Computed values

Within rev-vdW-DF2, VMo3Se7Te (P3m1, No. 156) is found to have a net magnetic moment μ of 0.07 Bohr magnetons per atom. Mo4MnGaSe8 (F-43m, No. 216) (ε_biax = -1% in the (111) plane) was studied in DFT (r2SCAN), where its net magnetic moment μ equals 0.29 Bohr magnetons per atom. Within DFT (PBEsol), Co5Pd4Ni (P3m1, No. 156) (remark: doubtful) is found to have a net magnetic moment μ of 1.09 Bohr magnetons per atom. Within LAK, Co4PdFe (Pmm2, No. 25) is found to have a net magnetic moment μ of 1.78 Bohr magnetons per atom. Experimentally, unstrained Fe3Al (Fm-3m) has a saturation moment per atom of 1.3 μB. triiron aluminide (I4/mmm, No. 139) (ε_biax = -2% in the (001) plane) was studied in OFR2, where its net magnetic moment μ equals 1.53 Bohr magnetons per atom. CoNi4 (I4/mmm) was studied in HSE12s, where its net magnetic moment μ equals 1.09 Bohr magnetons per atom. iron digermanide (P4/mmm, No. 123) (ferromagnetic (110) planes stacked antiferromagnetically) was studied in WC, where its net magnetic moment μ equals 0.00 Bohr magnetons per atom. Within BLYP, KIn2TiCl6 (R3) is found to have a net magnetic moment μ of 0.10 Bohr magnetons per atom. Within DFT (PBEsol), NbMoIr2Co4 (Cmmm, No. 65) is found to have a net magnetic moment μ of 0.06 Bohr magnetons per atom. Within N12, μ-Mo6Co7 (pressurized to 4.5 GPa) is found to have a net magnetic moment μ of 0.12 Bohr magnetons per atom. Within DFT (r2SCAN), Ru4Rh3Co (Pm) is found to have a net magnetic moment μ of 0.31 Bohr magnetons per atom. Within DFT-LDA, CuCo5 (Cmmm, No. 65) ((100) plane strained biaxially by +2.25%, remaining dimensions unchanged) is found to have a net magnetic moment μ of 1.34 Bohr magnetons per atom. Within DFT (PBEsol), monoclinic wolframite-type copper(II) tungstate (P2/c, No. 13) (remark: not the ground state) is found to have a net magnetic moment μ of 0.17 Bohr magnetons per atom. Within HISS, Mn2AlB2 MAB phase (Cmmm) (-1.2% biaxial strain in the (100) plane) is found to have a net magnetic moment μ of 0.29 Bohr magnetons per atom. Within HSE12s, UPdSb2 (P4/nmm, No. 129) (ε_biax = +3% in the (001) plane) is found to have a net magnetic moment μ of 0.00 Bohr magnetons per atom. BaFePtP2 (F222, No. 22) was studied in TM, where its net magnetic moment μ equals 0.00 Bohr magnetons per atom.